Within r2SCAN meta-GGA, MgPt₃O₆(021) surface in No. 65 (remark: on (021), O next to Pt, H to O) is found to have a dissociative adsorption energy of H₂O (adjacent fragments) with the functional used in this run of -1.44 eV.

orthorhombic perovskite calcium titanium oxide(001) surface was studied in r2SCAN meta-GGA (remark: on (001), nearest to O and Ti), where its dissociative adsorption energy of H₂O (adjacent fragments) with the functional used in this run equals -1.22 eV.

MgVO₃(111) surface in No. 63 was studied in r2SCAN meta-GGA (remark: on (111), O next to V, H to O), where its dissociative adsorption energy of H₂O (adjacent fragments) with the functional used in this run equals -1.33 eV.